First-principles data

Formula & System & Functional & Remark & Result \\
\hline
a shorted capacitor of tetragonal (P4mm) PbTiO3 (001) between RuO2-ended SrRuO3(001) electrodes & 17 cation planes thick, ending in PbO, cubic perovskite SrRuO3 strained to fit the film, abrupt single-domain model, with Ca in place of all the outermost cations at its top interface, polarized toward the top interface & LDA on r²SCAN+rVV10 geometries & the same calculation in HSE06 missed its lab check; sensitive to spin; a band edge is near the Fermi level in r2SCAN+rVV10, so carriers may spill into the film & n-type Schottky barrier with polarisation pointing away from the interface 0.93 eV; Φ$_n$ (P pointing toward the interface) -0.18 eV; hole barrier height for polarization directed away from the interface 0.63 eV; hole Schottky barrier height with polarization pointing toward the interface 1.74 eV \\
wurtzite-phase AlN (0001) layer between two grounded Ti-terminated TiN (111) contacts & 8 cation planes thick, rock-salt TiN strained to fit the film, abrupt single-domain model, with 2/3 N added for each outermost cation at its top interface, polarized away from the top interface & HSE06 band edges on the r²SCAN+rVV10 line-up & this method missed its lab check; an electrode reconstructed & n-type Schottky barrier with polarisation pointing away from the interface 3.23 eV; Φ$_n$ (P pointing toward the interface) 2.63 eV; hole barrier height for polarization directed away from the interface 2.42 eV; hole Schottky barrier height with polarization pointing toward the interface 3.02 eV \\
t-PbZr$_{0.5}$Ti$_{0.5}$O$_3$(001) (space group P4mm) between Ir-terminated IrAl(001) electrodes in short circuit & 17 cation planes thick, ending in (Zr,Ti)O2, ordered alloy, CsCl-type IrAl strained to fit the film, abrupt single-domain model & TASK on r²SCAN+rVV10 geometries & the same calculation in HSE06 missed its lab check; the electrode is strained by up to 5.7%; sensitive to the k-mesh; carriers spilled into the film in r2SCAN+rVV10, so barriers and fields reflect a pinned band edge, not the interface & n-type Schottky barrier with polarisation pointing away from the interface 1.39 eV; Φ$_n$ (P pointing toward the interface) -0.19 eV; hole barrier height for polarization directed away from the interface 2.04 eV; hole Schottky barrier height with polarization pointing toward the interface 3.62 eV \\
(001)-oriented polar orthorhombic ZrO$_2$ (space group Pca2_1) between short-circuited (110)-oriented molybdenum electrodes & 8 cation planes thick, bcc Mo strained to fit the film, abrupt single-domain model, polarization counted from cubic fluorite, with 1/2 O removed for each outermost cation at its top interface, polarized away from the top interface & HSE06 band edges on the r²SCAN+rVV10 line-up & this method missed its lab check & n-type Schottky barrier with polarisation pointing away from the interface 1.75 eV; Φ$_n$ (P pointing toward the interface) 1.82 eV; hole barrier height for polarization directed away from the interface 3.80 eV; hole Schottky barrier height with polarization pointing toward the interface 3.73 eV \\
(001)-oriented polar orthorhombic ZrO$_2$ (space group Pca2_1) between short-circuited (111)-oriented gold electrodes & t$_{FE}$ = 8 cation layers, Au (fcc) strained to the FE, abrupt interfaces, single domain, P referenced to Fm-3m fluorite & HSE06 band edges on the r²SCAN+rVV10 line-up & this method missed its lab check; an electrode reconstructed & n-type Schottky barrier with polarisation pointing away from the interface 3.06 eV; Φ$_n$ (P pointing toward the interface) 3.26 eV; hole barrier height for polarization directed away from the interface 2.55 eV; hole Schottky barrier height with polarization pointing toward the interface 2.35 eV \\
a shorted capacitor of tetragonal (P4mm) KNbO3 (001) between VN(001) electrodes & 16 cation planes thick, ending in NbO2 below and KO above, rock-salt VN strained to fit the film, started as one domain, polarized toward the top interface, polarity named as it started & PBEsol on r²SCAN+rVV10 geometries & the same calculation in HSE06 missed its lab check; the film split into two opposed domains, so its polarization and field are only means; carriers spilled into the film in r2SCAN+rVV10, so barriers and fields reflect a pinned band edge, not the interface; rough, as the potential in the film isn't linear & n-type Schottky barrier with polarisation pointing away from the interface -0.37 eV; Φ$_n$ (P pointing toward the interface) -0.72 eV; hole barrier height for polarization directed away from the interface 1.86 eV; hole Schottky barrier height with polarization pointing toward the interface 2.20 eV \\
ferroelectric Pca2_1 Hf$_{0.5}$Zr$_{0.5}$O$_2$(001) film sandwiched between Ti-terminated TiN(111) electrodes under short-circuit conditions & film: 8 cation layers of ordered alloy, electrodes: rock-salt TiN strained to film, model: abrupt and single-domain, P reference: cubic fluorite, top interface: 1/2 N added per outermost cation, P direction: toward top & PBEsol on r²SCAN+rVV10 geometries & the same calculation in HSE06 missed its lab check; a band edge is near the Fermi level in r2SCAN+rVV10, so carriers may spill into the film; electrons in the film probably pin an interface's barrier & Φ$_n$ (P pointing toward the interface) 0.24 eV \\
short-circuited metal-insulator-metal stack (metal: W(111), insulator: wurtzite Al$_{0.86}$B$_{0.14}$N(0001)) & single-domain ordered alloy film of 8 cation planes, less abundant cation in zigzag chains, atomically sharp contacts to bcc tungsten strained to the film & TASK on r²SCAN+rVV10 geometries & the same calculation in HSE06 missed its lab check & n-type Schottky barrier with polarisation pointing away from the interface 3.81 eV; Φ$_n$ (P pointing toward the interface) 2.98 eV; hole barrier height for polarization directed away from the interface 2.27 eV; hole Schottky barrier height with polarization pointing toward the interface 3.10 eV \\
ferroelectric Pca2_1 Hf$_{0.5}$Zr$_{0.5}$O$_2$(001) film sandwiched between O-terminated IrO$_2$(100) electrodes under short-circuit conditions & 8 cation planes thick, ordered alloy, rutile IrO2 strained to fit the film, abrupt single-domain model, polarization counted from cubic fluorite, with 1 O removed for each outermost cation at its top interface, polarized away from the top interface & RPBE on r²SCAN+rVV10 geometries & the same calculation in HSE06 missed its lab check; an electrode reconstructed & n-type Schottky barrier with polarisation pointing away from the interface 2.11 eV; Φ$_n$ (P pointing toward the interface) 1.26 eV; hole barrier height for polarization directed away from the interface 2.01 eV; hole Schottky barrier height with polarization pointing toward the interface 2.87 eV \\
short-circuited metal-insulator-metal stack (metal: Ta(110), insulator: wurtzite Ga$_{0.67}$Sc$_{0.33}$N(0001)) & 8 cation planes thick, ordered alloy with zigzag chains of the minority cation, bcc Ta strained to the film, single domain & r²SCAN+rVV10 & the same calculation in HSE06 missed its lab check; the electrode is strained by up to 6.4%; an interface reacted; rough, as the potential in the film isn't linear & n-type Schottky barrier with polarisation pointing away from the interface 1.25 eV; Φ$_n$ (P pointing toward the interface) 1.14 eV; hole barrier height for polarization directed away from the interface 2.18 eV; hole Schottky barrier height with polarization pointing toward the interface 2.29 eV \\
a shorted capacitor of wurtzite Zn0.67Mg0.33O (0001) between N-ended WN(0001) electrodes & 8 cation planes thick, ordered alloy with zigzag chains of the rarer cation, NiAs-type WN strained to fit the film, abrupt single-domain model & PBEsol on r²SCAN+rVV10 geometries & the same calculation in HSE06 missed its lab check; an electrode reconstructed; carriers spilled into the film in r2SCAN+rVV10, so barriers and fields reflect a pinned band edge, not the interface & n-type Schottky barrier with polarisation pointing away from the interface 1.73 eV; Φ$_n$ (P pointing toward the interface) 1.21 eV; hole barrier height for polarization directed away from the interface -0.09 eV; hole Schottky barrier height with polarization pointing toward the interface 0.43 eV \\
a shorted capacitor of polar (Pca21) Hf0.5Zr0.5O2 (001) between Mo(110) electrodes & 8 cation planes thick, ordered alloy, bcc Mo strained to fit the film, abrupt single-domain model, polarization counted from cubic fluorite, with Nb in place of the metal of the electrode's first plane at its top interface, polarized away from the top interface & TASK on r²SCAN+rVV10 geometries & the same calculation in HSE06 missed its lab check & n-type Schottky barrier with polarisation pointing away from the interface 1.33 eV; Φ$_n$ (P pointing toward the interface) 1.94 eV; hole barrier height for polarization directed away from the interface 4.02 eV; hole Schottky barrier height with polarization pointing toward the interface 3.41 eV \\
tetragonal (P4mm) PbZr$_{0.5}$Ti$_{0.5}$O$_3$(001) sandwiched between short-circuited Au(001) electrodes & 16 cation planes thick, ending in (Zr,Ti)O2 below and PbO above, ordered alloy, fcc Au strained to fit the film, abrupt single-domain model, polarized toward the top interface & r²SCAN+rVV10 & the same calculation in HSE06 missed its lab check; sensitive to the k-mesh & n-type Schottky barrier with polarisation pointing away from the interface 2.01 eV; Φ$_n$ (P pointing toward the interface) 0.91 eV; hole barrier height for polarization directed away from the interface 0.81 eV; hole Schottky barrier height with polarization pointing toward the interface 1.91 eV \\
a shorted capacitor of wurtzite AlN (0001) between Pt(111) electrodes & 8 cation planes thick, fcc Pt strained to fit the film, abrupt single-domain model, with 2/3 N added for each outermost cation at its top interface, polarized toward the top interface & HSE06 band edges on the r²SCAN+rVV10 line-up & this method missed its lab check; an electrode reconstructed & n-type Schottky barrier with polarisation pointing away from the interface 3.60 eV; Φ$_n$ (P pointing toward the interface) 3.37 eV; hole barrier height for polarization directed away from the interface 2.07 eV; hole Schottky barrier height with polarization pointing toward the interface 2.30 eV \\
short-circuited metal-insulator-metal stack (metal: Mo(110), insulator: wurtzite Al$_{0.67}$Sc$_{0.33}$N(0001)) & 8 cation planes thick, ordered alloy with zigzag chains of the rarer cation, bcc Mo strained to fit the film, abrupt single-domain model, with 1/3 N removed and 1/3 O added for each outermost cation at its top interface, polarized away from the top interface & RPBE on r²SCAN+rVV10 geometries & the same calculation in HSE06 missed its lab check & n-type Schottky barrier with polarisation pointing away from the interface 0.93 eV; Φ$_n$ (P pointing toward the interface) 1.27 eV; hole barrier height for polarization directed away from the interface 2.10 eV; hole Schottky barrier height with polarization pointing toward the interface 1.75 eV \\
a shorted capacitor of polar (Pca21) ZrO2 (001) between Ti-ended TiN(111) electrodes & 8 cation planes thick, rock-salt TiN strained to fit the film, abrupt single-domain model, polarization counted from cubic fluorite, with 1/2 H added for each outermost cation at its top interface, polarized away from the top interface & TASK on r²SCAN+rVV10 geometries & the same calculation in HSE06 missed its lab check; a band edge is near the Fermi level in r2SCAN+rVV10, so carriers may spill into the film; electrons in the film probably pin an interface's barrier & n-type Schottky barrier with polarisation pointing away from the interface 0.84 eV; Φ$_n$ (P pointing toward the interface) 0.17 eV; hole barrier height for polarization directed away from the interface 4.30 eV; hole Schottky barrier height with polarization pointing toward the interface 4.97 eV \\
shorted capacitor of wurtzite Al0.67Sc0.33N (0001) on Mo(110) and under Ti-ended TiN(111) & 8 cation planes thick, ordered alloy with zigzag chains of the rarer cation, bcc Mo and rock-salt TiN strained to fit the film, abrupt single-domain model, polarized toward the top interface & PBEsol on r²SCAN+rVV10 geometries & the same calculation in HSE06 missed its lab check; the top electrode is strained by up to 5.6% & n-type Schottky barrier with polarisation pointing away from the interface 0.88 eV; Φ$_n$ (P pointing toward the interface) 1.50 eV; hole barrier height for polarization directed away from the interface 2.03 eV; hole Schottky barrier height with polarization pointing toward the interface 1.41 eV \\
a shorted capacitor of polar (Pca21) ZrO2 (001) between Mo-ended MoN(0001) electrodes & 8 cation planes thick, NiAs-type MoN strained to fit the film, abrupt single-domain model, polarization counted from cubic fluorite & TASK on r²SCAN+rVV10 geometries & the same calculation in HSE06 missed its lab check; the electrode is strained by up to 7.6% & n-type Schottky barrier with polarisation pointing away from the interface 1.41 eV; Φ$_n$ (P pointing toward the interface) 2.38 eV; hole barrier height for polarization directed away from the interface 3.71 eV; hole Schottky barrier height with polarization pointing toward the interface 2.73 eV \\
a shorted capacitor of polar (Pca21) ZrO2 (001) between W(110) electrodes & 8 cation planes thick, bcc W strained to fit the film, abrupt single-domain model, polarization counted from cubic fluorite, with 1/2 H added for each outermost cation at its top interface, polarized toward the top interface & TASK on r²SCAN+rVV10 geometries & the same calculation in HSE06 missed its lab check & n-type Schottky barrier with polarisation pointing away from the interface 1.88 eV; Φ$_n$ (P pointing toward the interface) 2.04 eV; hole barrier height for polarization directed away from the interface 3.24 eV; hole Schottky barrier height with polarization pointing toward the interface 3.09 eV \\
tetragonal (P4mm) PbZr$_{0.5}$Ti$_{0.5}$O$_3$(001) sandwiched between short-circuited Ir(001) electrodes & 16 cation planes thick, ending in (Zr,Ti)O2 below and PbO above, ordered alloy, fcc Ir strained to fit the film, abrupt single-domain model, polarized toward the top interface & HSE06 band edges on the r²SCAN+rVV10 line-up & this method missed its lab check & n-type Schottky barrier with polarisation pointing away from the interface 1.50 eV; Φ$_n$ (P pointing toward the interface) 1.72 eV; hole barrier height for polarization directed away from the interface 2.03 eV; hole Schottky barrier height with polarization pointing toward the interface 1.81 eV \\
ferroelectric Pca2_1 Hf$_{0.5}$Zr$_{0.5}$O$_2$(001) film sandwiched between O-terminated RuO$_2$(100) electrodes under short-circuit conditions & 8 cation planes thick, ordered alloy, rutile RuO2 strained to fit the film, abrupt single-domain model, polarization counted from cubic fluorite, with 1/2 O added for each outermost cation at its top interface, polarized toward the top interface & HSE06 band edges on the r²SCAN+rVV10 line-up & this method missed its lab check & n-type Schottky barrier with polarisation pointing away from the interface 4.06 eV; Φ$_n$ (P pointing toward the interface) 4.51 eV; hole barrier height for polarization directed away from the interface 1.74 eV; hole Schottky barrier height with polarization pointing toward the interface 1.29 eV \\
FE KNbO$_3$ (tetragonal, P4mm, (001) orientation) contacted on both sides by TiN(001) electrodes shorted together & 16 cation planes thick, ending in NbO2 below and KO above, rock-salt TiN strained to fit the film, started as one domain, polarized away from the top interface & r²SCAN+rVV10 & the same calculation in HSE06 missed its lab check; the electrode is strained by up to 6.0%; sensitive to the k-mesh; carriers spilled into the film in r2SCAN+rVV10, so barriers and fields reflect a pinned band edge, not the interface & n-type Schottky barrier with polarisation pointing away from the interface -0.40 eV; Φ$_n$ (P pointing toward the interface) -0.31 eV; hole barrier height for polarization directed away from the interface 2.38 eV; hole Schottky barrier height with polarization pointing toward the interface 2.29 eV \\
zero-bias (short-circuit) capacitor with Rh(110) contacts on both sides of a P21/c Hf$_{0.5}$Zr$_{0.5}$O$_2$(001) layer & 8 cation planes thick, ordered alloy, clamped to the polar phase's lattice, twofold axis a along the polar phase's long axis, fcc Rh strained to fit the film, abrupt single-domain model & LDA on r²SCAN+rVV10 geometries & the same calculation in HSE06 missed its lab check & Schottky barrier for electrons, averaged over the two electrodes 1.17 eV; (Φ$_p$,top + Φ$_p$,bottom)/2 2.55 eV \\
(001)-oriented polar orthorhombic HfO$_2$ (space group Pca2_1) between short-circuited (110)-oriented tungsten electrodes & 8 cation planes thick, bcc W strained to fit the film, abrupt single-domain model, polarization counted from cubic fluorite, with 1/2 O removed for each outermost cation at its top interface, polarized away from the top interface & TASK on r²SCAN+rVV10 geometries & the same calculation in HSE06 missed its lab check & n-type Schottky barrier with polarisation pointing away from the interface 2.31 eV; Φ$_n$ (P pointing toward the interface) 2.91 eV; hole barrier height for polarization directed away from the interface 3.55 eV; hole Schottky barrier height with polarization pointing toward the interface 2.96 eV \\
a shorted capacitor of polar (Pca21) Hf0.5Zr0.5O2 (001) between RuAl(110) electrodes & 8 cation planes thick, ordered alloy, CsCl-type RuAl strained to fit the film, abrupt single-domain model, polarization counted from cubic fluorite, with 1/2 O added for each outermost cation at its top interface, polarized toward the top interface & LDA on r²SCAN+rVV10 geometries & the same calculation in HSE06 missed its lab check & n-type Schottky barrier with polarisation pointing away from the interface 1.31 eV; Φ$_n$ (P pointing toward the interface) 1.38 eV; hole barrier height for polarization directed away from the interface 2.68 eV; hole Schottky barrier height with polarization pointing toward the interface 2.61 eV \\
short-circuited metal-insulator-metal stack (metal: Ir(111), insulator: wurtzite Al$_{0.86}$B$_{0.14}$N(0001)) & 8 cation layers thick, ordered alloy with minority cations in zigzag chains, fcc Ir strained to match the film, abrupt interfaces, single domain & LDA on r²SCAN+rVV10 geometries & the same calculation in HSE06 missed its lab check & n-type Schottky barrier with polarisation pointing away from the interface 3.14 eV; Φ$_n$ (P pointing toward the interface) 2.50 eV; hole barrier height for polarization directed away from the interface 1.33 eV; hole Schottky barrier height with polarization pointing toward the interface 1.97 eV \\
tetragonal (P4mm) PbZr$_{0.5}$Ti$_{0.5}$O$_3$(001) sandwiched between short-circuited Rh(001) electrodes & 17 cation layers, terminated in PbO, ordered (not random) alloy, fcc Rh strained to fit the film, single domain & HSE06 band edges on the r²SCAN+rVV10 line-up & this method missed its lab check; the electrode is strained by up to 6.0%; an interface reacted & n-type Schottky barrier with polarisation pointing away from the interface 1.46 eV; Φ$_n$ (P pointing toward the interface) 1.54 eV; hole barrier height for polarization directed away from the interface 2.07 eV; hole Schottky barrier height with polarization pointing toward the interface 1.99 eV \\
(111)-oriented polar orthorhombic ZrO$_2$ (space group Pca2_1) between short-circuited (0001)-oriented ruthenium electrodes & 6 cation planes thick, hcp Ru strained to fit the film, abrupt single-domain model, polarization counted from cubic fluorite, with 1 O added for each outermost cation at its top interface, polarized toward the top interface & r²SCAN+rVV10 & the same calculation in HSE06 missed its lab check & n-type Schottky barrier with polarisation pointing away from the interface 1.63 eV; Φ$_n$ (P pointing toward the interface) 2.15 eV; hole barrier height for polarization directed away from the interface 2.75 eV; hole Schottky barrier height with polarization pointing toward the interface 2.23 eV \\
short-circuited metal-insulator-metal stack (metal: Au(111), insulator: wurtzite Zn$_{0.67}$Mg$_{0.33}$O(0001)) & 8 cation layers thick, ordered alloy with minority cations in zigzag chains, fcc Au strained to match the film, abrupt interfaces, single domain & PBEsol with a finer k-mesh on r²SCAN+rVV10 geometries & the same calculation in HSE06 missed its lab check; an electrode reconstructed; a band edge may be pinned at the Fermi level & n-type Schottky barrier with polarisation pointing away from the interface 0.76 eV; Φ$_n$ (P pointing toward the interface) 0.28 eV; hole barrier height for polarization directed away from the interface 0.88 eV; hole Schottky barrier height with polarization pointing toward the interface 1.36 eV \\
zero-bias (short-circuit) capacitor with Pt(110) contacts on both sides of a P21/c ZrO$_2$(001) layer & 8-cation-plane film at the polar phase's lattice, twofold axis a ∥ the polar phase's long axis, fcc Pt strained to fit the film, abrupt single-domain & TASK on r²SCAN+rVV10 geometries & the same calculation in HSE06 missed its lab check; the electrode is strained by up to 5.3%; an electrode reconstructed & Schottky barrier for electrons, averaged over the two electrodes 2.16 eV; (Φ$_p$,top + Φ$_p$,bottom)/2 2.80 eV \\
a shorted capacitor of wurtzite Al0.67Sc0.33N (0001) between Ti-ended TiN(111) electrodes & 8 cation planes thick, ordered alloy with zigzag chains of the rarer cation, rock-salt TiN strained to fit the film, single domain, with Y in place of all the outermost cations at its top interface, polarized toward the top interface & LDA on r²SCAN+rVV10 geometries & the same calculation in HSE06 missed its lab check; the electrode is strained by up to 5.6%; an interface reacted & n-type Schottky barrier with polarisation pointing away from the interface 0.56 eV; Φ$_n$ (P pointing toward the interface) 0.79 eV; hole barrier height for polarization directed away from the interface 2.27 eV; hole Schottky barrier height with polarization pointing toward the interface 2.05 eV \\
short-circuited capacitor of wurtzite Al$_{0.67}$Sc$_{0.33}$N (0001) between a Mo(110) bottom electrode and a W(110) top electrode & 8 cation planes thick, ordered alloy with zigzag chains of the rarer cation, bcc Mo and bcc W strained to fit the film, abrupt single-domain model, polarized away from the top interface & r²SCAN+rVV10 & the same calculation in HSE06 missed its lab check & n-type Schottky barrier with polarisation pointing away from the interface 0.96 eV; Φ$_n$ (P pointing toward the interface) 1.42 eV; hole barrier height for polarization directed away from the interface 2.37 eV; hole Schottky barrier height with polarization pointing toward the interface 1.92 eV \\